First-principles data

Compound	Symmetry	Case	Theory	Remark	Result
cleavage of hydrogen from surface-bound SiH2I2, with SiHI2 and H both staying adsorbed, on tetragonal MoSi2(112) terminated by silicon	-	-	rev-vdW-DF2	this method missed its lab check	activation barrier from the adsorbed reactant 0.23 eV; energy of the transition state relative to the gas-phase reactant -0.41 eV
surface reaction Ir(CH2CHCH2)* → Ir(CH2CCH2)* + H* on the Si-terminated IrSi(011) surface (axes b < a < c)	-	-	harmonic transition-state theory on RPBE//rev-vdW-DF2	the barrier may be too low, as DFT didn't follow the whole path	log10 of the forward rate constant in s⁻¹ (200 °C) -1.6; log10 of the forward rate constant in s⁻¹ (300 °C) 0.8; log10 of the forward rate constant in s⁻¹ (400 °C) 2.6; log10 of the backward rate constant in s⁻¹ (300 °C, per site at unit coverages) 9.6
the gas-phase dissociative electron attachment e⁻ + SF2Br → SFBr⁻ + F	-	-	B2GP-PLYP-D3(BJ)//ωB97X-D3(BJ)	not checked against measurements	thermochemical threshold energy at 0 K 0.07 eV
reaction cyclo[C(CH2CH3)CH2CH2CHCH]* → EtCpH* + H* on Mo(110)	-	EtCpH: 1-ethylcyclopentadiene	RPBE//rev-vdW-DF2	-	activation barrier from the adsorbed reactant 0.22 eV
hydroxylated wurtzite ZnO(0001), with 5.6 bridging OH per nm²	-	reaction O-H* + InEt3 → O-InEt2* + C2H6 (first ligand exchange), 1.08 nm² cell	ωB97M-V//r²SCAN+rVV10	r2SCAN+rVV10 missed its lab check on barriers; the polar slab has an unscreened field	activation barrier (from an intermediate) 0.92 eV; transition-state energy (relative to the separated reactants) -1.13 eV; reverse barrier (from the adsorbed products) 1.33 eV
Ir interstitial in a-Ta40W35Si25	-	relaxed from the largest voids, mean over sites	RPBE on r²SCAN geometries	the same calculation in r2SCAN missed its lab check; a learned potential made the glass; other atoms move most in some hops; the glass settled further at some sites; single hops understate the barrier to diffusion	barrier of the easiest single hop 1.21 eV; solution energy at the easiest hop's saddle (against bulk Ir) 0.82 eV
gaseous RhHCl2	-	-	ωB97M-V//ωB97X-D3(BJ)	-	ground-state spin multiplicity 3
wurtzite AlN	-	(0001) film at +1% biaxial strain	DFT (PBEsol)	not checked against measurements	static permittivity perpendicular to c (at fixed strain) 8.42; static permittivity along c (at fixed strain) 10.02
bond scission of adsorbed SiICH3 that gives CH3* and SiI* on Si-terminated C54-type TiSi2(111)	-	-	harmonic transition-state theory on optB88-vdW//rev-vdW-DF2	the same calculation in rev-vdW-DF2 missed its lab check on barriers	log10 of the forward rate constant in s⁻¹ (200 °C) -0.6; log10 of the forward rate constant in s⁻¹ (300 °C) 1.8; log10 of the forward rate constant in s⁻¹ (400 °C) 3.6; log10 of the backward rate constant in s⁻¹ (300 °C, per site at unit coverages) 6.2
interstitial O in amorphous In-Ga-Zn oxide (In:Ga:Zn = 2:3:1)	-	at a site where it rests at charge 0 as a peroxide ion, with O bonded to Ga at 2.06 Å, Ga at 2.24 Å, In at 2.28 Å, and O bonded to In at 2.19 Å, In at 2.45 Å	HSE06 (relaxed in HSE06)	a learned potential made the glass; not checked against measurements, and a related check on crystals missed; one site in one model	effective correlation energy U -0.71 eV
H3PO4-induced splitting of SiF3-OSi(OSiH3)3 (SiO2 model cluster) at its Si–O bond under aqueous conditions	-	3 further explicit waters, etchant at 1 mol/L, associative path	r²SCAN-D4/SMD//B3LYP-D4	this method missed its lab check; in ωB97M-V/SMD it lies below a neighboring minimum, so is no barrier from that side	Gibbs energy of the first transition state relative to the separated reactants (Si-O forms, 25 °C) 14.1 kJ/mol; Gibbs energy of the second transition state relative to the separated reactants (H transfer, 25 °C) 26.6 kJ/mol
the reaction Ti(CH3)Br3* + H* → TiBr3* + CH4* on Al-terminated γ-TiAl(110)	-	-	optB88-vdW//rev-vdW-DF2	the same calculation in rev-vdW-DF2 missed its lab check; a much lower path may exist	activation barrier from the separately adsorbed reactants 1.46 eV
oxygen interstitial close to the amorphous Al2O3/amorphous InGaZnO4 interface	-	0.8 Å into the amorphous InGaZnO4 from interface 1, bonded to 1 O at charge +2, bonded to 1 Al + 1 Ga + 1 Zn at charge -2	TASK	one site in one model; the glass itself may hold the carrier; the same calculation in HSE06 missed its lab check	transition level above valence band of amorphous InGaZnO4 (+2/+1) 0.49 eV
Ce:HfO2 in the non-polar Pbcn phase, 6.25% Ce on cation sites	-	clamped to the polar phase's (001) plane at 0% biaxial strain, in its own lowest orientation, one quasi-random Hf30Ce2O64 cell	DFT (PBEsol)	not checked against measurements	energy relative to the polar Pca21 film 77.2 meV per formula unit
Ru interstitial in a-Zn2SiO4	-	charge 0, mean over cells	HSE06 on r²SCAN geometries	not checked against measurements; a learned potential made the glass; charge or spin leaves the guest in some cells; an electronic state is unsure; may be too low, as a lower state was found	barrier to migrate 10 Å from its lowest site 2.92 eV
gaseous In(SiH3)2⁺	-	singlet, cation of: bis(silyl)indium	ωB97X-D3(BJ)	-	zero-point energy 1.348 eV
non-crystalline In-Zn oxide of metal composition In:Zn = 1:2	-	H atom (neighbours Zn at 1.62 Å (which has 3 O), Zn at 1.64 Å (3 O); nearest O at 2.60 and 2.81 Å) at an O vacancy holding one H (charge 0; as H on metal; the missing O was bonded to 3 Zn; nearest metals Zn at 1.6 Å, Zn at 1.7 Å, Zn at 2.8 Å, Zn at 3.1 Å and In at 3.2 Å)	r2SCAN meta-GGA	a learned potential made the glass; this form is never the stable one in HSE06	net s spin on the atom (in its PAW sphere) 0.002 electrons
CH3C(CH)O adsorbed on the (111) facet of CoSi2 with Si as the terminating layer	-	-	rev-vdW-DF2	-	shortest bond from adsorbate C to surface Si 1.98 Å; shortest bond from adsorbate C to surface Co 2.04 Å; shortest bond from adsorbate O to surface Si 1.77 Å; longest C-H bond length within the adsorbate 1.10 Å; longest C-C bond length within the adsorbate 1.49 Å; C-O bond length within the adsorbate 1.32 Å
Pt	Fm-3m	O migration by the interstitial mechanism, under 1 bar of O2, as if the solution stayed dilute and no compound formed	RPBE + harmonic transition-state theory on rescaled r²SCAN geometries and vibrations	the same calculation in r2SCAN missed its lab check on diffusivities; run without spin, though r2SCAN would give the crystal moments	log10 of the permeability in atoms/(m s) (100 °C) -25.7; log10 of the permeability in atoms/(m s) (400 °C) -6.1; log10 of the permeability in atoms/(m s) (800 °C) 3.1
diamond cubic Si	Fd-3m	V_{Si}–V_{Si} center, net spin 1 μB at charge -1 and 0 μB at charge -2	r2SCAN meta-GGA	the spin is unsure; may be a broken-symmetry spin state; such energies were too low in their lab check	vertical photoionization energy (electron release from charge -2) 0.18 eV; vertical emission energy if radiative (hole capture at charge -2) 0.60 eV
bond-breaking step CH3CH(CH3)OH* → CH3CH(CH3)O* + hydrogen adatom on rhodium (111) with a preadsorbed CO density of 9.9 nm⁻²	-	1.01 nm² cell	rev-vdW-DF2	-	O-H distance in the transition state (breaking bond) 1.84 Å; magnitude of the transition state's imaginary frequency (rigid slab) 122 cm-1; net Bader charge on the adsorbate in the transition state -0.14 e; zero-point correction to the forward barrier -0.15 eV
bare Ru(0001)	-	band of the C-H stretch of CH3 bonded to N (the lower in wavenumber of 2 such; 2 modes per cell) at the reacting site before the step NMe2* + H* → HNMe2 (earlier: HNMe2 dissociates at a bond to H), 1.0 nm² cell	r²SCAN+rVV10	such values missed their lab check in r2SCAN+rVV10	harmonic wavenumber of the band's lowest mode 2786 cm-1; harmonic wavenumber of the band's highest mode 2806 cm-1
gas-phase abstraction Ni(dmap)2 + OH → Ni(CH3N(CH3)CHCH(CH3)O)(dmap) + H2O	-	dmap: 1-dimethylamino-2-propoxide	ωB97X-V	spin-contaminated	Hirshfeld charge on the Ni in the first product 0.25 e
aqueous acid–base equilibrium [CrF3(H2O)3] ⇌ H⁺ + [CrF3(OH)(H2O)2]⁻	-	-	ωB97M-V/SMD//B3LYP-D4 with no outer waters and a literature proton hydration energy	this method missed its lab check; the method's mean absolute error on like measurements is 4.1 log units; a structure keeps a stray imaginary mode	pKa at 25 °C 6.5; standard Gibbs energy of reaction at 25 °C 37.4 kJ/mol